DyBe13 (Fm-3c): calculated and measured properties

Density. Experiment gives 3.459 g/cm³ (X-ray density). Calculations give 3.52 g/cm³ with r2SCAN.